Computed values

HSE06@PBE run on In8P7As (space group Cm), -3% biaxial strain in the (010) plane finished: calculated smallest direct gap = 1.141 eV
r²SCAN run on Al4LuCaGe4 (space group No. 10) (remark: doubtful: it includes the strain energy of another functional's geometry) finished: energy of formation = -0.43 eV/atom
GGA-PBE run on Co2RhNi (space group No. 156), on the lattice of RuRhCo2 finished: calculated band gap = 0.00 eV
GGA-PBE run on FePtNi6 (space group P4/mmm) finished: energy of formation = -0.07 eV/atom